First-principles data

## spinel cobalt manganite, evaluated at temperature T = 600 K
r2SCAN+U results
lattice component of thermal conductivity (κl): 9.0 W m⁻¹ K⁻¹
monoisotopic lattice thermal conductivity: 9.0 W m⁻¹ K⁻¹
phonon thermal conductivity for a grain size of 100 nm: 6.1 W m⁻¹ K⁻¹
lattice component of thermal diffusivity: 2.6 mm²/s
CV: 3.53 MJ/(m³ K)
heat-capacity-weighted mean anharmonic linewidth relative to frequency (%): 2.9